DFT results

Q: What does r2SCAN shifted to the HSE06 gap give for InNb(PO4)2 (C2/m)?
A: The refractive index n along [010] at λ = 589 nm is 1.93, the principal refractive index at 589 nm (17° from a) is 1.95 and the principal refractive index at 589 nm (axis inclined 19° to c) is 2.02.

Q: What does HSE06 give for Ga2CrMoO6 (C2/c)?
A: The calculated E_gap is 2.83 eV.

Q: What does r2SCAN give for VCoRhGe (I-4m2)?
A: The Fermi-level density of states is 0.34 per eV per atom.

Q: What does r2SCAN+rVV10 give for Tl3UNp2Te6 (C2/m)?
A: The absolute local spin moment on U including SOC is 2.60 μ_B, the absolute local spin moment on Np including SOC is 3.72 μ_B and the net spin magnetic moment including spin–orbit interaction is 10.64 μB per formula unit.